PBEsol on r2SCAN geometries gives the recoil ejection of Si(OH)2 from the surface of amorphous SiO2 bearing 2.1 trimethylsiloxy (OSiMe3) groups and 2.1 OH groups per nm² (kick along the outward normal to the group Si(OH)2 as a whole, which has 2 Si-O bonds to the surface and whose Si lies 4.83 Å below the highest atom, 1.45 nm² cell at 0 K) (remark: not checked against measurements; a learned potential made the glass) an unrelaxed removal energy of neutral Si(OH)2 (all atoms fixed) of 10.69 eV.